Compound  Case  Theory  Remark  Average length of the bonds undergoing the stretching vibration [Å]  Longitudinal Cartesian force constant between the bonded atoms [eV/Å²]  Contribution of the assigned motion to the band [%]
α-cristobalite SiO2(101) with 4.9 single silanols per nm²  band of the Si-O stretch of O bonded to Hf and Si (one mode per cell) at the reacting site after the step O-H* + HfCp(NMe2)3 → O-Hf(NMe2)3* + CpH, 1.6 nm² cell  r2SCAN+rVV10  the product may have lower forms  1.592  29.0  54